Simulation summary

formula, theory, shortest Al–W bond length between adsorbate and surface [Å], shortest N–W bond length between adsorbate and surface [Å], shortest H–W bond length between adsorbate and surface [Å], Al-N bond length of the adsorbed species [Å], C-N bond length of the adsorbed species [Å], Al-H bond length of the adsorbed species [Å]
AlH(N(CH3)2) adsorbate on W(110), rev-vdW-DF2, 2.56, 2.33, 1.85, 1.91, 1.48, 1.83